First-principles data

1. 14H-silicon carbide (space group P3m1, trigonal): GLLB-SC effective mass of electrons 0.49 mₑ; vs experiment: SiC (α, P63mc): electron mass = 0.6 m_e (averaged effective mass)
2. germanium carbide (space group P-6m2, hexagonal): rev-vdW-DF2 cell volume per atom 16 Å3/atom
3. tantalum(V) oxide (space group Cmmm, orthorhombic), +1% biaxial strain in the (001) plane, other dimensions held: mBJ (remark: doubtful) effective mass of electrons 0.55 mₑ
4. WMoS3Se (space group P3m1, trigonal), -2.4% uniaxial strain along [0001]: GFN1-xTB (tight binding) theoretical min. direct gap 1.215 eV
5. Mn2PI (space group P-6m2, hexagonal): DFT-PBE (remark: not the ground state) cell volume per atom 20 Å3/atom
6. Ti2TaVSi4 (space group Pmmm, orthorhombic), -0.75% uniaxial strain along [010]: LDA+SOC electronic DOS in a window of about ±0.2 eV centered on the Fermi energy 0.564 states/eV per atom
7. PbMg3S4 (space group R3m, rhombohedral), at 6 GPa: DFT-PBEsol lattice constant a 3.894 Å, c-axis length 41.42 Å, ρ 3.740 g cm⁻³, mean distance to the closest neighbouring atom 2.414 Å, shortest center-to-vertex distance in the Mg coordination polyhedron 2.364 Å, d_max from Mg to its first coordination shell 2.399 Å
8. InGa3Se4 (space group Cm), +0.8% biaxial strain in the (100) plane: optB88-vdW effective mass of electrons 0.09 mₑ